Simulation summary

| Compound | Space group | Case | Functional | Remark | Result |
|---|---|---|---|---|---|
| tetragonal Ta3W2Al5 | P4/mmm, No. 123 | same cell size and shape as Ta3W2Ru5 | DFT-PBEsol | - | mean NN distance 2.707 Å; mean distance between the aluminum site and the 12 closest atoms 2.787 Å |
| rhombohedral ordered GaP0.2Sb0.8 | R3m, No. 160 | same cell size and shape as In5PSb4 | DFT-PBE | - | mean NN distance 2.759 Å; mean distance between the gallium site and the 4 closest atoms 2.818 Å |
| CdFeOS | R3m | on the lattice of MnFeOS | DFT-PBEsol | doubtful | mean NN distance 2.150 Å; mean distance between the cadmium site and the 3 closest atoms 2.240 Å |
| trigonal TiSiC2 | P3m1, No. 156 | uniaxial ε_[0001] = -3%, ε⊥ = 0 | DFT-PBE | - | mean NN distance 1.922 Å; shortest Si–neighbor distance in the first coordination shell 1.869 Å; longest Si–X distance (X = first-shell neighbor) 1.935 Å |
| α-CaAlF5 | C2/c, No. 15 | strained +1.5% in shear between [001] and [010] | DFT-PBE | - | mean NN distance 1.875 Å; shortest Al–neighbor distance in the first coordination shell 1.778 Å; longest Al–X distance (X = first-shell neighbor) 1.901 Å |
| Ru8N5 | P4/mmm | on the lattice of Ta8N5 | DFT-PBEsol | - | mean NN distance 2.130 Å; average distance from the Ru site to the atoms in its nearest-neighbour shell 2.186 Å |
| tetragonal HfSnSi2O8 | I-4m2, No. 119 | -1.5% equibiaxial strain in (001), other strain components zero | DFT-PBEsol | - | mean NN distance 1.699 Å; shortest Hf–neighbor distance in the first coordination shell 2.057 Å; longest Hf–X distance (X = first-shell neighbor) 2.241 Å |
| SnSSe | - | 2D sheet, -0.8% in-plane biaxial strain | DFT-PBEsol | - | mean NN distance 2.615 Å; height difference Δz between the highest and lowest atoms 3.081 Å; shortest S–neighbor distance in the first coordination shell 2.585 Å; longest S–X distance (X = first-shell neighbor) 2.585 Å |
| hexagonal LuPtSn | P-62m, No. 189 | same cell size and shape as LaPtSn | DFT-PBE | - | mean NN distance 2.965 Å; mean distance between the lutetium site and the 11 closest atoms 3.293 Å |
| Ir2RhNiAl4 | P4mm | +2.25% biaxial strain in the (001) plane, other dimensions held | DFT-PBE | - | mean NN distance 2.612 Å; shortest Ir–neighbor distance in the first coordination shell 2.646 Å; longest Ir–X distance (X = first-shell neighbor) 3.068 Å |
| SiF4 | - | 2D sheet | DFT-PBE | - | mean NN distance 1.689 Å; height difference Δz between the highest and lowest atoms 3.217 Å; cell length a 3.619 Å; mean distance between the silicon site and the 6 closest atoms 1.742 Å |
| CoFe | P-6m2 | +4.5% shear strain between [0001] and [11-20] | DFT-PBE | not the ground state | mean NN distance 2.498 Å; shortest Fe–neighbor distance in the first coordination shell 2.498 Å; longest Fe–X distance (X = first-shell neighbor) 2.591 Å |
| TiSeTe | - | 2D sheet | DFT-PBEsol | - | mean NN distance 2.614 Å; height difference Δz between the highest and lowest atoms 3.388 Å; cell length a 3.542 Å; mean distance between the titanium site and the 6 closest atoms 2.661 Å |
| PbGeS2Se2 | - | sheet, +1.6% biaxial strain in its plane | DFT-PBE | - | mean NN distance 2.575 Å; height difference Δz between the highest and lowest atoms 3.310 Å; shortest Se–neighbor distance in the first coordination shell 2.587 Å; longest Se–X distance (X = first-shell neighbor) 2.830 Å |
| rhombohedral GaBP2 | R3m, No. 160 | +1.6% equibiaxial strain in (0001), other strain components zero | DFT-PBE | - | mean NN distance 2.099 Å; shortest Ga–neighbor distance in the first coordination shell 2.288 Å; longest Ga–X distance (X = first-shell neighbor) 2.373 Å |
| zinc-blende AlN | - | +2% equibiaxial strain in (111), other strain components zero | DFT-PBE | - | mean NN distance 1.920 Å; shortest N–neighbor distance in the first coordination shell 1.920 Å; longest N–X distance (X = first-shell neighbor) 1.938 Å |